compound	case	functional	remark	Arrhenius parameter E<sub>a</sub> of molecular desorption at 250 °C [eV]	log10 of the molecular desorption rate constant in s⁻¹ at 150 °C	log10 of the molecular desorption rate constant in s⁻¹ at 250 °C	log10 of the molecular desorption rate constant in s⁻¹ at 350 °C
OH-terminated amorphous SiO<sub>2</sub> (4.1 OH nm⁻²)	RuO4 adsorbed on a full inhibitor layer of trimethoxy(phenyl)silane (bound by SiPh(OMe)3 + H* → SiC8H11O2* + CH4O; 2.1 per nm²), less one molecule per cell,, cell footprint 1.45 nm²	transition-state theory on rev-vdW-DF2//r²SCAN+rVV10	not checked against measurements; one patch of a glass that a learned potential made; the reference layer relaxed to a lower form; the slab has a lower form; with estimated vibrations	0.36	11.1	11.9	12.5